Computed values

According to r²SCAN+D4, NSOF5 in P-1 has an E_f of -1.27 eV/atom.
At the r²SCAN level, Sr2AgSb in Fm-3m shows an E_f of -0.81 eV/atom.
According to r²SCAN+U, Na3Fe2(PO4)3 in C2/c has an E_f of -2.35 eV/atom.
At the r²SCAN level, PbBeO3 in C2/m shows an E_f of -1.59 eV/atom.